Simulation summary

Crystal & Space group & Method & Remark & Result \\
\hline
monoclinic PtIrGeSi & Pm & SevenNet-0 (machine-learned potential) & without LO-TO splitting & highest Γ-point phonon frequency 342 1/cm \\
hexagonal FePdNi & P6̄m2 & AM05 & doubtful: it includes the strain energy of another functional's geometry & energy relative to the C2/m phase 52.46 meV atom⁻¹ \\